Calculated properties

DFT (PBEsol) gives ordered Al₀.₂₅Ga₀.₇₅P (P-43m) an enthalpy of mixing ΔH_mix from the F-43m end members AlP and GaP of 3.146 meV/atom.